Compound, Space group, System, Theory, Substitution energy E_sub [eV]
V₃Cr₅, "Im3̄m, #229", "Co-for-Cr substitution (Co(Cr)) (next to 8 Cr), 1 in 20", MACE-MPA-0 (machine-learned potential), 0.57
TiRuAl₅, "P4/mmm, #123", "Zr-for-Ti substitution (ZrTi), 1 in 4", MACE-MPA-0 (machine-learned potential), -0.39